At the r2SCAN+rVV10 level, the band of the O-H stretch of hydrogen-bonded OH bonded to Si (the lower in wavenumber of 2 such; 2 modes per cell) at the reacting site after the step O-H* + Si(nPr)(OMe)3 → O-Si(OMe)3* + C3H8 on a-SiO₂ surface at a coverage of 4.1 OH/nm² (1.5 nm² cell) (remark: such values missed their lab check in r2SCAN+rVV10; one small patch, and a learned potential made the glass; the product may have lower forms) shows a harmonic wavenumber (intensity-weighted mean) of 3391 cm-1 and a harmonic wavenumber with D in place of H of 2477 cm-1.
According to HSE06 at r2SCAN's lattice, the S_N–Sc_Ga complex in GaN (charge +1, C3v symmetry, local vibrational mode: the highest of 2, 2-fold degenerate, in a phonon gap) (remark: its lab check passed, but had no case like this) has a harmonic wavenumber of 396 cm-1.
At the DFT (r2SCAN) level, the B_Si–Sc_Si complex in 4H-SiC (4H polytype, charge -1, Cs symmetry, local vibrational mode: the highest of 4, in a phonon gap) (remark: its lab check passed, but had no case like this) shows a harmonic wavenumber of 711 cm-1 and a harmonic wavenumber (¹⁰B in place of ¹¹B at the defect's B) of 717 cm-1.
At the r2SCAN+rVV10 level, the band of the skeletal bend at C bonded to O and Ru (mixed with the skeletal bend at Ru bonded to C and 9 Ru; 2 modes per cell) at the reacting site before the step W(CO)5* → W(CO)4* + CO* (earlier: W(CO)6 dissociates at its bond to CO) on bare Ru(0001) (1.0 nm² cell) (remark: such values missed their lab check in r2SCAN+rVV10) shows a harmonic wavenumber (intensity-weighted mean) of 434 cm-1.